At the rev-vdW-DF2 level, an ordered monolayer of the phosphonic acid C6H7O3P (R-PO(OH)2 → RPO3H* + ½ H2, R = phenyl) on bare Al(111) (3.63 molecules per nm², 1 per cell) shows a mean number of bonds to the surface of 2 per molecule and a mean bond length from the molecule's O to the surface's Al of 1.94 Å.
According to harmonic transition-state theory on RPBE//rev-vdW-DF2, the reaction CO2* → CO* + O* on Ir(111) precovered with 7.8 CO per nm² (1.03 nm² cell) (remark: the layer rearranges into a higher form than its reference, and a lower one may exist) has a log10 of the backward rate constant in s⁻¹ (300 °C, per site at unit coverages) of 4.0 and a log10 of the reaction probability per collision from the gas (300 °C, if the layer doesn't block it) of -20.7.
According to r²SCAN, an In atom (bonded to 6 O; 2.36 Å from the defect) at an O vacancy (charge +2; the missing O was bonded to 1 In and 2 Ga; nearest metals Ga at 2.1 Å, Ga at 2.3 Å, In at 2.4 Å, Ga at 3.1 Å and Ga at 3.2 Å) in amorphous In-Ga mixed oxide with a molar In-to-Ga ratio of 1:5 (remark: not checked against measurements; a learned potential made the glass; includes a lasting rearrangement of the glass; without the cell's charged background, about 0.2 eV higher per unit of positive charge; with the core hole its sign may differ) has an initial-state In 1s binding-energy shift (relative to its element's mean in the defect-free film) of 0.31 eV and an initial-state In 1s binding-energy shift (relative to the same atom without the defect) of 0.13 eV.
At the LAK on r²SCAN geometries level, an O atom (bonded to 4 In; 2.63 Å from the defect) at an O vacancy holding two H (charge +2; as one H on metal and a hydroxyl; the missing O was bonded to 3 In and 1 Ga; nearest metals In at 2.1 Å, Ga at 2.2 Å, In at 2.2 Å, In at 2.5 Å and In at 3.4 Å) in amorphous In-Ga mixed oxide with a molar In-to-Ga ratio of 3:1 (remark: such values missed their lab check; a learned potential made the glass) shows a quadrupole coupling C_Q of ¹⁷O of -2.77 MHz.
According to r²SCAN, 4H-SiC (P63mc) with S on 2.78% of the C sites (1.3×10²¹ cm⁻³) (periodic array of neutral dopants, site beside 4 Si (hexagonal), at the undoped r2SCAN lattice, site symmetry m, no spin-orbit coupling) (remark: not checked against measurements; another form is close in energy, and other methods may prefer it; one dopant per cell can't show mixed charge states) has a number of free carriers per dopant in the host's bands of 0.00.
According to r²SCAN+rVV10, tetragonal P42/nmc Hf0.5Zr0.5O2 co-doped with Y on 12.5% of cation sites and F on 6.25% of anion sites (0 GPa, Hf14Zr14Y4O60F4 quasirandom supercell, single configuration) has a mean Bader charge of Y of 2.26 e, a mean Bader charge of Hf of 2.73 e, a mean Bader charge of Zr of 2.70 e, a mean Bader charge of O of -1.36 e and a mean Bader charge of F of -0.81 e.
At the HSE06 ΔSCF on r²SCAN+rVV10 geometries level, a C atom (in C8H18N2W; bonded to N and 3 C; one of 2 alike) of the adsorbed product of the step O-H* + O-W(NtBu)2(NMe2)* → (O)2W(NtBu)2* + HNMe2 (earlier: W(NtBu)2(NMe2)2 binds at O-H and loses NMe2 as HNMe2) on amorphous InGaZnO4 with 6.9 OH per nm² (coverage 0.86 per nm²) (remark: its lab check passed, but had no case like this; one small patch, and a learned potential made the glass; the surface is metastable, as it has a lower form; the product may have lower forms) shows a core-level C 1s binding energy (from the vacuum level of the adsorbate-free surface, calibrated to one measured line) of 290.96 eV.
At the ωB97M-V//r²SCAN+rVV10 level, the reaction O-H* + SbBr3 → O-SbBr2* + HBr (first ligand exchange) on α-cristobalite SiO2(101) surface with a single-silanol density of 4.9 nm⁻² (1.63 nm² simulation cell) (remark: r2SCAN+rVV10 missed its lab check on barriers; a higher saddle may lie on the way) shows an activation barrier (from the adsorbed state) of 0.92 eV, a transition-state energy (relative to the separated reactants) of 0.20 eV, a reverse barrier (from the adsorbed products) of 0.42 eV and an overall barrier (largest rise from any state to a later one, desorption included) of 0.99 eV.
At the r²SCAN level, a Zn atom (bonded to 4 O; 2.72 Å from the defect) at interstitial H (charge -1; as a hydroxyl; nearest metals Zn at 2.5 Å, Ga at 2.5 Å, Zn at 2.6 Å, Zn at 2.7 Å and Zn at 3.0 Å) in amorphous Ga-Zn mixed oxide with a molar Ga-to-Zn ratio of 1:2 (remark: such values missed their lab check; a learned potential made the glass; metals trap two of the electrons, and in HSE06 such forms are almost never as stable as charge +1; includes a lasting rearrangement of the glass) shows a quadrupole coupling C_Q of ⁶⁷Zn of 30.4 MHz and a field-gradient asymmetry η of 0.59.
According to transition-state theory on RPBE with r²SCAN+rVV10's prefactor, a Mn adatom on Ag(100) (remark: the same calculation in r2SCAN+rVV10 missed its lab check on barriers) has a rate per path of hopping in the easiest direction (25 °C) of 51000 s⁻¹, a rate per path of hopping in the easiest direction (100 °C) of 1.9e+06 s⁻¹, a rate per path of hopping in the easiest direction (250 °C) of 1.2e+08 s⁻¹ and a rate per path of hopping in the easiest direction (400 °C) of 1.1e+09 s⁻¹.
According to r²SCAN+rVV10//rev-vdW-DF2, the surface reaction Mo(C6H6)(CO)3* → Mo(cyclo[CCHCHCHCHCH])(CO)3* + H* on Mo(110) with a preadsorbed NH coverage of 9.1 per nm² (periodic surface cell of 1.75 square nanometres) (remark: the same calculation in rev-vdW-DF2 missed its lab check on clean surfaces' barriers; the layer rearranges into a lower form than its reference; the barrier may be too high, as the path starts above the reactants' lowest state; counts from the reactant's rearranged layer; the top may be too high, as its layer is in a higher form than the reactant's) has an activation barrier from the adsorbed reactant of 1.67 eV.
At the HSE06 (relaxed in HSE06) level, chlorine incorporated in place of oxygen in an amorphous oxide of In, Ga and Zn in the atomic ratio 1:3:2 (oxygen site, original nearest neighbors: Ga 1.82 Å, Zn 1.99 Å, Zn 2.00 Å, Zn 2.02 Å) (remark: a learned potential made the glass; not checked against measurements; one site in one model; one of its charges may have a lower form; includes a lasting rearrangement of the glass) shows a transition level below conduction band (+1/-1) of -0.25 eV.
According to DD-PBE0 on HSE06 geometries, Al on Si's site next to Te on Si's site in diamond cubic Si [Fd-3m] (charge 0, spin 1/2, about C3v symmetry, nucleus: Si with 4 Si at 2.35 to 2.36 Å, 3.64 Å from the atom with the most spin, mean of 6 alike) (remark: the cell is far too small for this state) has a net spin on the atom (in its Voronoi cell) of 0.011 electrons.
At the HSE06 on r²SCAN+rVV10 geometries level, HfO2 (polar orthorhombic, No. 29) doped with La and V on 3.12% and 3.12% of the cation sites respectively (no applied stress, one quasirandom Hf30LaVO64 supercell, single-domain homogeneous reversal by way of the T phase (P4_2/nmc)) (remark: not checked against measurements; the tetragonal structure is distorted) shows a switching barrier of 43.1 meV per formula unit.
According to DD-RSH-CAM, Ta at an interstitial site in orthorhombic Sb2Se3 (remark: a lower state may be missing; the guest may have taken a host atom's site; spin-orbit coupling matters here, and is left out; less sure for a partly filled d or f shell; an unsure finite-size correction; this method missed its lab check) has a transition level above valence band (+5/+2) of 0.71 eV and a transition level below conduction band (+5/+2) of 0.66 eV.
At the PBEsol level, a Nb adatom on bare RuO2(110) (including reactions with the surface) (remark: the same calculation in r2SCAN+rVV10 missed its lab check; it reacts with the surface, and a lower structure may well be missing; the program warned about an electronic state; the slab's magnetism may be an artefact) shows a binding energy against the free atom (positive if bound) of 10.46 eV.
At the level of a mean-field microkinetic model on rev-vdW-DF2 (worse than guessing on published processes), Ti5Si3 thermal ALD (Ti(N(CH3)2)4 pulse, then SiH2Cl2 pulse) on the Si/Ti-terminated (0001) face of Ti5Si3 (doses: 10 Pa for 2 s then 100 Pa for 10 s, with 5 s purges) (remark: this model missed its lab check; the model has no sink for the precursor's carbon, so any that stays limits growth; some by-products' volatility is assumed; etching; that may be false, as this functional puts deposition too far uphill; the amount may depend on the film's assumed reach) shows a net Si growth per cycle (300 °C) of -5.6 atoms/nm², a net Ti growth per cycle (300 °C) of -9.4 atoms/nm², a net Si growth per cycle (400 °C) of -5.6 atoms/nm² and a net Ti growth per cycle (400 °C) of -9.4 atoms/nm².
According to RPBE//rev-vdW-DF2, the step in which adsorbed Pt(CH2CHCH2) and adsorbed O react to give adsorbed Pt(CH2CHCH) and adsorbed OH on Pt(111) has an activation barrier from the separately adsorbed reactants of 1.45 eV.
At the r²SCAN level, an H atom (neighbours Zn at 1.66 Å (which has 3 O), Zn at 1.76 Å (3 O); nearest O at 2.67 and 2.84 Å) at an O vacancy holding one H (charge 0; as H on metal; the missing O was bonded to 1 Ga and 3 Zn; nearest metals Zn at 1.8 Å, Zn at 2.0 Å, Ga at 2.2 Å, Zn at 2.5 Å and Zn at 3.2 Å) in amorphous phase of In-Ga-Zn-O with 1:3:6 cation stoichiometry (remark: a learned potential made the glass; this form is never the stable one in HSE06) shows a net s spin on the atom (in its PAW sphere) of 0.016 electrons.
At the r²SCAN with half a core hole level, an O atom (neighbours Ga at 1.88 Å (which has 4 O), Ga at 1.93 Å (4 O), In at 2.31 Å (6 O); 2.22 Å from the defect) at an O vacancy (charge +2; the missing O was bonded to 1 Ga and 2 Zn; nearest metals Ga at 2.2 Å, Zn at 2.4 Å, Zn at 2.6 Å, Ga at 3.2 Å and Ga at 3.5 Å) in amorphous phase of In-Ga-Zn-O with 1:4:1 cation stoichiometry (1 eV line broadening, absolute energy scale set by the measured peak of ZnO) (remark: not checked against measurements; a learned potential made the glass; includes a lasting rearrangement of the glass) shows a peak cross-section of the O K-edge absorption (1st of 3 peaks) of 0.97 Mb, a peak cross-section of the O K-edge absorption (2nd of 3 peaks) of 0.92 Mb and a peak cross-section of the O K-edge absorption (3rd of 3 peaks) of 0.90 Mb.
At the PBEsol on rescaled r²SCAN geometries level, a free-standing 1.06 nm thick (100) film of TiN [Fm-3m] (5 atomic layers, with 5.6 Cl atoms/nm² adsorbed in an ordered layer on the top face) shows a density of states at the Fermi level (per atom of the conductor) of 0.460 states/(eV atom).
At the PBE0-D3(BJ) on r²SCAN+rVV10 geometries level, the reaction Si-O + CH3OH → Si-OCH3 + H-O of one molecule with one Si-O bond in methylated silica glass (SiCOH) with three Si atoms per methyl group (simulation cell Si30C10O55H30) (one site chosen for a low-lying TS, d(Si–O) = 1.63 Å, ∠Si–O–Si = 126°, 4 O on the attacked Si, 2 Si on the leaving O) (remark: not checked against measurements; the glass is a bond-switching model) shows an energy of the molecule beside the bond before it reacts (relative to the free gas and the empty glass) of -0.58 eV.
According to PBEsol (partly with r²SCAN force constants) + T-matrix, Al at an interstitial site in 4H-SiC (4H host, defect charge +1) (remark: not checked against measurements; the defect's scattering is probably a little low; a charged defect's resonance can depend on the cell's size; from a small supercell, whose images affect the defect strongly) has a lowest resonant phonon-scattering frequency (sharp or broad, from the scattering phase shifts) of 4.9 THz.
According to harmonic transition-state theory on r²SCAN+rVV10//rev-vdW-DF2, Al(C2H5)3I* → Al(C2H5)3* + I* on θ-CuAl2(101) (Al/Cu-terminated) (remark: the same calculation in rev-vdW-DF2 missed its lab check on barriers; only an estimate, as no saddle converged) has a log10 of the forward rate constant in s⁻¹ (200 °C) of 10.4, a log10 of the forward rate constant in s⁻¹ (300 °C) of 10.8, a log10 of the forward rate constant in s⁻¹ (400 °C) of 11.1 and a log10 of the backward rate constant in s⁻¹ (300 °C, per site at unit coverages) of 5.8.